Zr6CuP2 [P-62m] | DFT (r2SCAN) | electrons per atom (filled shells, Zr 4d): 3.1 | band centre from the Fermi level (filled shells, Zr 4d): -1.70 eV | electrons per atom (filled shells, Cu 3d): 9.5 | band centre from the Fermi level (filled shells, Cu 3d): -3.86 eV | electrons per atom (filled shells, P 3p): 3.8 | band centre from the Fermi level (filled shells, P 3p): -3.82 eV
Ag2MgTeS4 [Imma] | DFT (r2SCAN) | resistivity times mean free path along worst axis: 228 ×10⁻¹⁶ Ω m²